1. Sn<sub>3</sub>Si<sub>4</sub>Ge<sub>7</sub> (No. 146), Sb dopant on a Ge site (Sb<sub>Ge</sub>) (site 2 of 3), substitution level 1/14: r²SCAN cell length a 10.92 Å, c-axis lattice parameter 10.11 Å, average distance from the impurity site to the 4 nearest atoms 2.653 Å, relative change in volume per atom 2.974 %
2. Cu6AlSn (P-6m2): PET-OMat-S (machine-learned potential) enthalpy of mixing ΔH<sub>mix</sub> from the P63/mmc end members Cu<sub>3</sub>Sn and Cu<sub>3</sub>Al 25.71 meV atom⁻¹